Calculated properties

Compound, Case, Theory, Remark, Result
TiCpCl adsorbed on Si/Ti-terminated Ti5Si3(0001), -, rev-vdW-DF2, the program warned about an electronic state, longest carbon-carbon bond length in the adsorbate 1.54 angstrom; intramolecular Ti–Cl bond length of the adsorbed species 2.47 angstrom
Co(acac)2 adsorbed on Co/Si-terminated CoSi(100) precovered with 5.1 CH3 per nm², "1.56 nm² cell, acac: acetylacetonate", rev-vdW-DF2, -, longest carbon-carbon bond length in the adsorbate 1.50 angstrom; intramolecular Co–O bond length of the adsorbed species 1.84 angstrom; intramolecular C–O bond length of the adsorbed species 1.29 angstrom
Hf/N-terminated HfN(100) surface with adsorbed CpHf(N(CH3)2)2, -, rev-vdW-DF2, -, longest carbon-carbon bond length in the adsorbate 1.43 angstrom